Compound & Space group & Theory & Remark & Excess enthalpy over a mechanical mixture of Fm-3m EuPo and Fm-3m LaPo [meV/atom] \\
\hline
LaEuPo2 & P4/mmm, No. 123 & r2SCAN & doubtful & 10.08 \\